Crystal; System; Method; Remark; Result
elementary step RuCl2(CO)3* + Zn* → RuCl(CO)3* + ZnCl* on Ru(0001); -; harmonic transition-state theory on rev-vdW-DF2; "this method missed its lab check on barriers; a ligand is bound by another atom than usual; only an estimate, as no saddle converged"; log10 of the reverse rate coefficient in s⁻¹ per surface site at 300 °C, for unit coverages of the reacting species 7.1
Al(CH3)2Cl adsorbed on Al/Sc-terminated Al3Sc(111) precovered with 2.5 Me-amd per nm²; 2.03 nm² cell, Me-amd: N,N'-dimethylacetamidinate; RPBE//rev-vdW-DF2; "the same calculation in rev-vdW-DF2 missed its lab check on clean surfaces; an adsorbed state may be short-lived; the clean surface's cell may differ in width; it binds differently on the clean surface"; change in adsorption energy relative to the clean surface (positive = weaker binding) 1.32 eV
elementary step SiF4* → SiF3* + F* on the F-precovered (14.8 per nm²) Si-terminated Mo3Si(110) surface; 1.35 nm² cell; harmonic transition-state theory on optB88-vdW//rev-vdW-DF2; "the same calculation in rev-vdW-DF2 missed its lab check on clean surfaces' barriers; the surface itself rearranges; the layer rearranges into a lower form than its reference; the layer has a lower arrangement that the search missed; the barrier may be too high, as the path starts above the reactants' lowest state; counts from the reactant's rearranged layer; the top may be too high, as its layer is in a higher form than the reactant's; may include a further rebuilding of the surface"; "log₁₀ of the forward rate constant kf (s⁻¹) at 200 °C -16.0; log₁₀ of the forward rate constant kf (s⁻¹) at 300 °C -11.3; log₁₀ of the forward rate constant kf (s⁻¹) at 400 °C -8.0"
amorphous Ga-Zn oxide (Ga:Zn = 1:1); "Zn atom (bonded to 4 O; 3.10 Å from the defect) at interstitial H (charge +1; as a hydroxyl; nearest metals Ga at 2.4 Å, Ga at 2.5 Å, Zn at 2.8 Å, Zn at 2.8 Å and Ga at 3.0 Å)"; HSE06 on r2SCAN geometries; "such values missed their lab check; a learned potential made the glass"; C_Q(⁶⁷Zn) 6.0 MHz